Formula	Space group	Theory	Result
MnZnSb	P21/m	DFT (r2SCAN)	elastic constant (C11) 93.0 GPa; elastic constant (C12) 20.1 GPa; elastic constant (C13) 44.8 GPa; elastic constant (C22) 103 GPa; elastic constant (C23) 36.1 GPa; elastic constant (C33) 139 GPa
C₂₂H₃₂Na₂O₁₆	P-1	r²SCAN+rVV10	elastic constant (C11) 23.2 GPa; elastic constant (C12) 16.3 GPa; elastic constant (C13) 14.5 GPa; elastic constant (C22) 51.9 GPa; elastic constant (C23) 18.4 GPa; elastic constant (C33) 55.4 GPa
C4H6Cl4Cu4N4	P21/c	r²SCAN+rVV10	elastic constant (C44) 17.7 GPa; elastic constant (C55) 13.5 GPa; elastic constant (C66) 12.5 GPa; elastic constant (C15) 5.3 GPa; elastic constant (C25) -0.4 GPa; elastic constant (C35) 6.5 GPa
HfPdZnIn	F-43m	DFT (r2SCAN)	elastic constant (C11) 150 GPa; elastic constant (C12) 126 GPa; elastic constant (C44) 67.1 GPa
SrCuSeF	P4/nmm	DFT (r2SCAN)	elastic constant (C11) 131 GPa; elastic constant (C12) 29.4 GPa; elastic constant (C13) 49.1 GPa; elastic constant (C33) 85.6 GPa; elastic constant (C44) 26.4 GPa; elastic constant (C66) 23.1 GPa
Na₂Cu₂ZrS₄	C2/m	DFT (r2SCAN)	elastic constant (C46) 6.5 GPa
Ca2LaIn	P4/mmm	DFT (r2SCAN)	elastic constant (C11) 57.1 GPa; elastic constant (C12) 31.4 GPa; elastic constant (C13) 12.7 GPa; elastic constant (C33) 58.1 GPa; elastic constant (C44) 25.2 GPa; elastic constant (C66) 37.3 GPa
C₁₀H₂₀CdN₁₀O₁₀	P-1	r²SCAN+rVV10	elastic constant (C44) 18.7 GPa; elastic constant (C55) 2.0 GPa; elastic constant (C66) 3.7 GPa; elastic constant (C14) 0.8 GPa; elastic constant (C15) 0.3 GPa; elastic constant (C16) 1.5 GPa
CaIn2O4	Pnma	DFT (r2SCAN)	elastic constant (C44) 70.0 GPa; elastic constant (C55) 66.4 GPa; elastic constant (C66) 57.3 GPa
La₃Mg₃IrPt₂	P-62m	DFT (r2SCAN)	elastic constant (C11) 99.3 GPa; elastic constant (C12) 58.0 GPa; elastic constant (C13) 66.9 GPa; elastic constant (C33) 116 GPa; elastic constant (C44) 35.3 GPa
Cr₂Ni₆Rh	Fmmm	DFT (r2SCAN)	elastic constant (C44) 149 GPa; elastic constant (C55) 152 GPa; elastic constant (C66) 127 GPa
AuGeSe₃	C2/m	r²SCAN+rVV10	elastic constant (C46) 2.1 GPa